Calculated properties

With r²SCAN (on a learned potential's structure, grain ang: 19, mesh ang: 50, relaxed ang: 10), we obtain for the Ru (10-15) grain boundary with S at interstitial site 2 a segregation energy per defect of -1.92 eV.